Within ωB97M-V without VV10//ωB97X-D3(BJ), gaseous Ti(NEtMe)3 (name: tris(ethylmethylamido)titanium) is found to have a dipole moment of 0.04 D.
Within r2SCAN, Cu at the Σ3 (111)[1-10] symmetric tilt grain boundary in fcc Ir (substituting for Ir on the boundary plane, one solute atom per 0.77 nm²) (remark: this method missed its lab check) is found to have an E_seg relative to a substitutional site in bulk Ir (negative if bound) of -0.22 eV.
Within RPBE on rescaled r²SCAN geometries, one H atom captured by the B monovacancy in TaB₂ (#191) (H coordinated by 3 Ta and 4 B) (remark: not checked against measurements; the real crystal is probably full of vacancies, unlike this ideal one) is found to have an interstitial H–vacancy binding energy without zero-point correction (positive = attractive) of 1.52 eV and a H–vacancy binding energy (relative to interstitial H, positive for attraction, with r2SCAN ZPE correction) of 1.53 eV.
Within RPBE//rev-vdW-DF2, transfer of one H atom from adsorbed cyclo[C(CHCH₃)CCHCHCH] to the surface, giving cyclo[C(CCH₃)CCHCHCH]*, on the silicon-terminated (111) facet of NiSi₂ (remark: not checked against measurements) is found to have an energy of reaction with all species adsorbed separately of 0.37 eV.
An In atom (neighbours O at 2.11, 2.15, 2.21, 2.25 and 2.31 Å; H at 1.90 Å; nearest metal In at 3.18 Å; 1.9 Å from the defect) at interstitial H (charge -1; as H on metal; nearest metals In at 1.9 Å, In at 2.0 Å, In at 2.8 Å, In at 2.8 Å and In at 3.1 Å) in amorphous In2O3 was studied in LAK on r²SCAN geometries (remark: such values missed their lab check, which had only other elements; a learned potential made the glass; usually not the lowest form at this charge; includes a lasting rearrangement of the glass), where its ¹¹⁵In NMR quadrupolar coupling parameter C_Q equals -187 MHz and its quadrupolar asymmetry equals 0.63.
IrSi(111) (#62) (outer planes as cut: Si/Ir/Ir/Si at depths of 0.0/0.8/1.1/1.9 Å, axes: 5.6 × 3.3 × 6.3 Å) was studied in RPBE//rev-vdW-DF2 (remark: not checked against measurements; the surface reconstructs far from this termination), where its surface energy per unit area equals 1.95 J m⁻².
e + SiH₃(NSi₂H₆) → H + SiH₂(NSi₂H₆)+ + 2e (dissociative ionization, gas phase) was studied in CCSD(T)//ωB97X-D3(BJ) (remark: not checked against measurements), where its thermodynamic threshold energy at 0 K equals 10.46 eV.
h-BN-like GaN with 12.5% B substitution on the cation sublattice, layers constrained to be planar (fully relaxed Ga₄₂B₆N₄₈ supercell, one special quasi-random structure) was studied in PBEsol (remark: not checked against measurements), where its a equals 3.169 angstrom and its c lattice parameter equals 5.072 angstrom.
Within r²SCAN+rVV10 on rescaled rev-vdW-DF2 geometries, substitutional As on one Si site 3.1 Å below the Si-terminated PtSi(011) surface (lattice constants ordered b < a < c) (remark: the same calculation in rev-vdW-DF2 missed its lab check on pure metals) is found to have a ΔE for host + AsH₃(g) → host with As in place of one Si + 3/2 H₂(g) + Si(s) of 0.76 eV and an E_seg (vs. equivalent site 5.1 Å deep, negative when this site is preferred) of 0.15 eV.
The etch step (*Si)3Si• + SF4(g) → (*Si)3SiF + SF3(g) (the dangling bond taking F from SF4) on mono-F-terminated Si(111), one F per top-layer Si (cell area 1.15 nm²) was studied in HSE06-D3(BJ)//r²SCAN+rVV10 with a CCSD(T) cluster correction (remark: not checked against measurements), where its adsorption energy of the unreacted molecule (negative = exothermic) equals -0.28 eV, its reaction energy from the separated reactants to the separated products equals -1.59 eV, its ΔE_rxn (separated reactants → adsorbed products, before desorption) equals -1.74 eV and its desorption energy of the product molecule equals 0.15 eV.
Within r2SCAN, As-site-doped InAs (F-43m) with 6.6×10²⁰ Se atoms per cm³ (3.7% of that sublattice) (ordered doping with neutral centers, lattice parameters constrained to undoped r2SCAN+rVV10 values, excluding spin-orbit coupling) (remark: not checked against measurements) is found to have a calculated bandgap of the undoped material of 0.128 eV.
Within detailed balance with unit sticking on r²SCAN+rVV10//rev-vdW-DF2, CH₃CHCH₂ adspecies on the Si termination of tetragonal WSi₂(112) (remark: the same calculation in rev-vdW-DF2 missed its lab check on binding energies) is found to have a desorption rate constant at 200 °C, log10(k/s⁻¹) of 2.2, a desorption rate constant at 300 °C, log10(k/s⁻¹) of 4.9 and a desorption rate constant at 400 °C, log10(k/s⁻¹) of 6.8.